Computed values

We ran HSE06 hybrid DFT on interstitial O near the interface of orthorhombic Hf0.5Zr0.5O2(100) on amorphous Al2O3 (4.1 Å into the amorphous Al2O3 from interface 1, bonded to 3 Al at charge 0, bonded to 3 Al at charge -2) (remark: one site in one model; a metastable level; its depth differs with its charge; this method missed its lab check; includes rebonding) and found that its vertical level for charge -1 → -2 above the VBM of orthorhombic Hf0.5Zr0.5O2 is 4.37 eV, its relaxation energy after the vertical transition from charge -1 to -2 is 2.67 eV and its configuration-coordinate difference ΔQ between the -1 and -2 charge states is 15.4 amu^½ Å.